crystal; symmetry; theory; result; experimental value
wurtzite GaN; -; GGA-PBEsol; "a-axis length 3.183 Å; lattice constant c 5.185 Å"; a = 3.19, c = 5.19 Å (wurtzite, 300 K)
triclinic Tl₄Ta₂S₁₁; P1̄; optB86b-vdW; "a-axis length 7.757 Å; lattice parameter b 8.852 Å; lattice constant c 13.279 Å; angle between the b and c axes 72.94 °; angle β between lattice vectors a and c 88.66 °; unit cell angle ∠(a, b) 85.93 °"; -